Computed values

HSE06 gives Ir7Ag (P4/mmm) a DOS near EF (about ±0.2 eV) of 0.683 states/eV per atom.
r2SCAN predicts that Mo3Ag (Cmmm) has a DOS near EF (about ±0.2 eV) of 0.617 states/eV per atom, a ⟨vF⟩ of 6.065 10⁵ m/s, a GH of 62.40 GPa, a Young's modulus E in the Hill approximation of 170.4 GPa, a Poisson's ratio from the Hill-averaged bulk and shear moduli of 0.366 and a longitudinal acoustic velocity (polycrystalline average) of 5.365 km/s.
AM05+SOC predicts that CuZrHf (I4mm) has a DOS near EF (about ±0.2 eV) of 0.554 states/eV per atom and a ⟨vF⟩ of 3.816 10⁵ m/s.
LDA gives Al2PtMo5 (P-4m2) (using the Mo5CuAl2 cell parameters) a DOS near EF (about ±0.2 eV) of 0.751 states/eV per atom.
optB88-vdW gives AgAs3 (R-3m) a DOS near EF (about ±0.2 eV) of 0.530 states/eV per atom and a ⟨vF⟩ of 8.342 10⁵ m/s.
r2SCAN+D3(BJ)-ATM+SOC gives La4PAsSb2 (P2/m) (uniaxial strain ε = +0.5% along [001]) a DOS near EF (about ±0.2 eV) of 0.083 states/eV per atom.
HISS predicts that PdSc3O (I4/mcm) has a DOS near EF (about ±0.2 eV) of 0.508 states/eV per atom.
rMS-RPBEl predicts that AlNi4Lu (F-43m) has a DOS near EF (about ±0.2 eV) of 0.767 states/eV per atom.
r2SCAN gives ReRbCl6 (R-3) ((10-10) biaxial strain, ε∥ = +1%, ε⊥ = 0) a DOS near EF (about ±0.2 eV) of 0.540 states/eV per atom, a spin polarization near EF of 100 %, a maximum site-projected spin moment of 1.414 μB, an energy difference ΔE with respect to the unstrained lattice of 0.554 meV/atom and a mean biaxial stress (tension positive) of 0.299 GPa.
r2SCAN predicts that AgPd3Hf2 (P4mm) has a DOS near EF (about ±0.2 eV) of 0.341 states/eV per atom.
HSE06 gives zirconium monosulfide (P4/nmm) (+1% isotropic strain within the (001) plane) a DOS near EF (about ±0.2 eV) of 0.534 states/eV per atom, an energy difference ΔE with respect to the unstrained lattice of 2.163 meV/atom and a mean biaxial stress (tension positive) of 1.073 GPa.
r2SCAN-L gives AuSn (Pm-3m) a DOS near EF (about ±0.2 eV) of 0.433 states/eV per atom and a ⟨vF⟩ of 12.16 10⁵ m/s.
optB86b-vdW predicts that Ag3MgB (P6_3/mmc) has a DOS near EF (about ±0.2 eV) of 0.172 states/eV per atom.
PBEsol gives Cu2SnS3 (Imm2) a DOS near EF (about ±0.2 eV) of 0.067 states/eV per atom.
HSE06+D3(BJ) predicts that LuHBr (R-3m) (using the LuHCl cell parameters) has a DOS near EF (about ±0.2 eV) of 0.090 states/eV per atom.
SOGGA11 predicts that Ti2NbMg (P4/mmm) (on the lattice of Ti2NbIn) has a DOS near EF (about ±0.2 eV) of 1.360 states/eV per atom and a ⟨vF⟩ of 2.478 10⁵ m/s.
HSE06 gives B11 CuTi (-1.5% isotropic strain within the (110) plane) a DOS near EF (about ±0.2 eV) of 0.427 states/eV per atom, a ⟨vF⟩ of 4.948 10⁵ m/s, an energy difference ΔE with respect to the unstrained lattice of 6.342 meV/atom and a mean biaxial stress (tension positive) of -4.980 GPa.
SCAN+rVV10 predicts that La2YGa (P4/mmm) (on the lattice of La2YSn) (remark: doubtful) has a DOS near EF (about ±0.2 eV) of 0.967 states/eV per atom.
HSE06 predicts that In2AgSn2 (P3m1) has a DOS near EF (about ±0.2 eV) of 0.429 states/eV per atom.
TPSS gives GaZr3 (P6_3/mmc) a DOS near EF (about ±0.2 eV) of 0.897 states/eV per atom.
LDA gives PbNiZr2 (P2_1/m) a DOS near EF (about ±0.2 eV) of 1.063 states/eV per atom.
TM gives Ti4AsSbBi2 (P2/m) a DOS near EF (about ±0.2 eV) of 0.674 states/eV per atom.
WC predicts that Cu2Sr (Fd-3m) (using the SrPt2 cell parameters) has a DOS near EF (about ±0.2 eV) of 0.691 states/eV per atom.
BEEF-vdW predicts that Hf3SnH (Pm-3m) has a DOS near EF (about ±0.2 eV) of 0.902 states/eV per atom, a GH of 37.23 GPa, a Young's modulus E in the Hill approximation of 101.4 GPa, an elastic stiffness constant C11 of 135.6 GPa, an elastic stiffness constant C12 of 114.9 GPa and an elastic stiffness constant C44 of 80.97 GPa.
N12-SX gives Ga2Mg3Ca3 (P-62m) a DOS near EF (about ±0.2 eV) of 0.384 states/eV per atom.
r2SCAN+rVV10 predicts that GeSbTe3 (R3m) has a DOS near EF (about ±0.2 eV) of 0.463 states/eV per atom.
LAK gives Pd2Au (Immm) a DOS near EF (about ±0.2 eV) of 1.332 states/eV per atom and a ⟨vF⟩ of 2.757 10⁵ m/s.
r2SCAN+rVV10 predicts that NiMo3 (Pm-3n) has a DOS near EF (about ±0.2 eV) of 1.043 states/eV per atom.
r2SCAN+SOC predicts that Al2VZr (P4/mmm) (using the TiVAl2 cell parameters) has a DOS near EF (about ±0.2 eV) of 0.534 states/eV per atom and a ⟨vF⟩ of 4.528 10⁵ m/s.
r2SCAN gives NbTiCAs (P-6m2) a DOS near EF (about ±0.2 eV) of 0.261 states/eV per atom.
PBEsol predicts that B2 AlY has a DOS near EF (about ±0.2 eV) of 0.348 states/eV per atom and a ⟨vF⟩ of 5.471 10⁵ m/s.
WC predicts that BaIrGe2 (R-3m) has a DOS near EF (about ±0.2 eV) of 0.610 states/eV per atom and a ⟨vF⟩ of 4.113 10⁵ m/s.